First-principles data

- La3NbO7 (space group Cmcm, orthorhombic): revTPSS (remark: doubtful: it includes the strain energy of another functional's geometry) formation energy -3.24 eV/atom
- FeCoPtNi (space group Pmmm, orthorhombic): MS2 (remark: doubtful: it includes the strain energy of another functional's geometry) formation energy -0.24 eV/atom
- EuTlSSe (space group R3m): MACE-MPA-0 (machine-learned potential) formation energy -1.20 eV/atom
- Li2Mn3NbO8 (space group Cc, monoclinic): PBE+U formation energy -2.37 eV/atom
- ordered BaZr0.5Hf0.5O3 (space group Fm-3m, cubic): GGA-PBEsol formation energy -3.47 eV/atom
- Hf7Nb2 (space group P-6m2): optB86b-vdW (remark: doubtful: it includes the strain energy of another functional's geometry) formation energy 0.08 eV/atom
- Li5TiP3 (space group C2/c, monoclinic): GGA-PBEsol (remark: doubtful: it includes the strain energy of another functional's geometry) formation energy -0.75 eV/atom
- RuIrGe (space group P4/nmm, tetragonal): GGA-PBEsol formation energy 0.09 eV/atom
- TiSiO4 (space group P2): GGA-PBEsol (remark: doubtful: it includes the strain energy of another functional's geometry) formation energy -2.86 eV/atom
- MgFeGe (space group P-62m): GGA-PBEsol formation energy -0.11 eV/atom
- SrCaNbTiO6 (space group F-43m): GGA-PBEsol (remark: doubtful: it includes the strain energy of another functional's geometry) formation energy -3.04 eV/atom
- WMo2VTe8 (space group Pmm2, orthorhombic): GGA-PBE (remark: doubtful: it includes the strain energy of another functional's geometry) formation energy -0.18 eV/atom